DFT results

1. RbHg2F6 in P4/mmm: DFT (r2SCAN) (remark: metallic, and in good metals electrons carry most of the heat) Debye velocity vD 2.06 km s⁻¹, max. P-wave velocity VP over all directions 4.63 km s⁻¹, minimum sound velocity over all directions 1.49 km s⁻¹, longitudinal acoustic impedance of the polycrystalline aggregate 23.6 MRayl, minimum lattice thermal conductivity at 300 K (Cahill model) 0.58 W/m·K
2. LuIrIn5 in P4/mmm: DFT (PBE) (remark: metallic, and in good metals electrons carry most of the heat) Debye velocity vD 1.94 km s⁻¹, max. P-wave velocity VP over all directions 3.60 km s⁻¹, minimum sound velocity over all directions 1.61 km s⁻¹, longitudinal acoustic impedance of the polycrystalline aggregate 32.8 MRayl, minimum lattice thermal conductivity at 300 K (Cahill model) 0.45 W/m·K
3. Heusler GdPd2In: DFT (PBE) (remark: metallic, and in good metals electrons carry most of the heat) Debye velocity vD 1.77 km s⁻¹, max. P-wave velocity VP over all directions 3.63 km s⁻¹, minimum sound velocity over all directions 1.52 km s⁻¹, longitudinal acoustic impedance of the polycrystalline aggregate 36.2 MRayl, minimum lattice thermal conductivity at 300 K (Cahill model) 0.49 W/m·K
4. PaPS in I4/mmm: DFT (r2SCAN) (remark: metallic, and in good metals electrons carry most of the heat) Debye velocity vD 3.11 km s⁻¹, max. P-wave velocity VP over all directions 5.04 km s⁻¹, minimum sound velocity over all directions 2.64 km s⁻¹, longitudinal acoustic impedance of the polycrystalline aggregate 41.2 MRayl, minimum lattice thermal conductivity at 300 K (Cahill model) 0.74 W/m·K
5. HfTaGaC in R3m: DFT (PBEsol) (remark: metallic, and in good metals electrons carry most of the heat) Debye velocity vD 3.09 km s⁻¹, max. P-wave velocity VP over all directions 5.52 km s⁻¹, minimum sound velocity over all directions 2.31 km s⁻¹, longitudinal acoustic impedance of the polycrystalline aggregate 61.6 MRayl, minimum lattice thermal conductivity at 300 K (Cahill model) 0.88 W/m·K
6. RbCdAs in P-6m2: r2SCAN+rVV10 Debye velocity vD 2.13 km s⁻¹, max. P-wave velocity VP over all directions 4.25 km s⁻¹, minimum sound velocity over all directions 1.58 km s⁻¹, longitudinal acoustic impedance of the polycrystalline aggregate 16.2 MRayl, minimum lattice thermal conductivity at 300 K (Cahill model) 0.40 W/m·K
7. VPt2 in Cmcm: DFT (PBEsol) (remark: metallic, and in good metals electrons carry most of the heat) Debye velocity vD 2.92 km s⁻¹, max. P-wave velocity VP over all directions 5.28 km s⁻¹, minimum sound velocity over all directions 2.20 km s⁻¹, longitudinal acoustic impedance of the polycrystalline aggregate 86.9 MRayl, minimum lattice thermal conductivity at 300 K (Cahill model) 0.88 W/m·K
8. BaCdSnTe4 in I-4: DFT (r2SCAN) Debye velocity vD 1.58 km s⁻¹, max. P-wave velocity VP over all directions 2.69 km s⁻¹, minimum sound velocity over all directions 1.26 km s⁻¹, longitudinal acoustic impedance of the polycrystalline aggregate 13.4 MRayl, minimum lattice thermal conductivity at 300 K (Cahill model) 0.26 W/m·K
9. SrCaSn in Pnma: DFT (r2SCAN) Debye velocity vD 2.60 km s⁻¹, max. P-wave velocity VP over all directions 4.21 km s⁻¹, minimum sound velocity over all directions 2.04 km s⁻¹, longitudinal acoustic impedance of the polycrystalline aggregate 15.4 MRayl, minimum lattice thermal conductivity at 300 K (Cahill model) 0.43 W/m·K
10. α-PbSnF4 in P4/nmm: r2SCAN+rVV10 Debye velocity vD 1.34 km s⁻¹, max. P-wave velocity VP over all directions 3.86 km s⁻¹, minimum sound velocity over all directions 0.94 km s⁻¹, longitudinal acoustic impedance of the polycrystalline aggregate 19.9 MRayl, minimum lattice thermal conductivity at 300 K (Cahill model) 0.48 W/m·K
11. EuPd3Si2 in P6/mmm: DFT (PBE) (remark: metallic, and in good metals electrons carry most of the heat) Debye velocity vD 2.64 km s⁻¹, max. P-wave velocity VP over all directions 5.27 km s⁻¹, minimum sound velocity over all directions 2.19 km s⁻¹, longitudinal acoustic impedance of the polycrystalline aggregate 38.4 MRayl, minimum lattice thermal conductivity at 300 K (Cahill model) 0.71 W/m·K
12. BeB2 in R3m: DFT (PBE) (remark: metallic, and in good metals electrons carry most of the heat) Debye velocity vD 7.02 km s⁻¹, max. P-wave velocity VP over all directions 16.51 km s⁻¹, minimum sound velocity over all directions 4.11 km s⁻¹, longitudinal acoustic impedance of the polycrystalline aggregate 26.6 MRayl, minimum lattice thermal conductivity at 300 K (Cahill model) 1.89 W/m·K
13. ZrNiRu2B2 in Cmmm: DFT (r2SCAN) (remark: metallic, and in good metals electrons carry most of the heat) Debye velocity vD 4.27 km s⁻¹, max. P-wave velocity VP over all directions 7.22 km s⁻¹, minimum sound velocity over all directions 3.39 km s⁻¹, longitudinal acoustic impedance of the polycrystalline aggregate 61.1 MRayl, minimum lattice thermal conductivity at 300 K (Cahill model) 1.26 W/m·K
14. Ni3Be in P4/mmm: DFT (r2SCAN) (remark: metallic, and in good metals electrons carry most of the heat) Debye velocity vD 4.08 km s⁻¹, max. P-wave velocity VP over all directions 7.08 km s⁻¹, minimum sound velocity over all directions 2.83 km s⁻¹, longitudinal acoustic impedance of the polycrystalline aggregate 53.2 MRayl, minimum lattice thermal conductivity at 300 K (Cahill model) 1.38 W/m·K
15. Yb2ZrS4 in Cmmm: DFT (r2SCAN) Debye velocity vD 2.93 km s⁻¹, max. P-wave velocity VP over all directions 4.82 km s⁻¹, minimum sound velocity over all directions 2.32 km s⁻¹, longitudinal acoustic impedance of the polycrystalline aggregate 24.8 MRayl, minimum lattice thermal conductivity at 300 K (Cahill model) 0.62 W/m·K
16. Hf2NiPt in Amm2: DFT (r2SCAN) (remark: metallic, and in good metals electrons carry most of the heat) Debye velocity vD 2.11 km s⁻¹, max. P-wave velocity VP over all directions 4.52 km s⁻¹, minimum sound velocity over all directions 1.12 km s⁻¹, longitudinal acoustic impedance of the polycrystalline aggregate 60.0 MRayl, minimum lattice thermal conductivity at 300 K (Cahill model) 0.62 W/m·K
17. CuAlSnS4 in Imma: DFT (r2SCAN) Debye velocity vD 3.58 km s⁻¹, max. P-wave velocity VP over all directions 6.38 km s⁻¹, minimum sound velocity over all directions 2.55 km s⁻¹, longitudinal acoustic impedance of the polycrystalline aggregate 24.9 MRayl, minimum lattice thermal conductivity at 300 K (Cahill model) 0.86 W/m·K